Computed values

Q: What does transition-state theory on HSE06-D3(BJ)//r2SCAN+rVV10 give for Mo(CO)6 adsorbed on a full inhibitor layer of octylphosphonic acid (bound by OctPO3H2 + OH* → PC8H18O3* + H2O; 4.1 per nm²), less one molecule per cell, on amorphous SiO2 with 4.1 OH per nm² (1.45 nm² cell) (remark: not checked against measurements; one patch of a glass that a learned potential made; the reference layer relaxed to a lower form; the slab has a lower form; with estimated vibrations)?
A: The Arrhenius activation energy for molecular desorption (250 °C) is 0.40 eV, the common logarithm of k_des in s⁻¹ for the molecularly adsorbed species leaving intact at 150 °C is 11.7 and the common logarithm of k_des in s⁻¹ for the molecularly adsorbed species leaving intact at 250 °C is 12.6.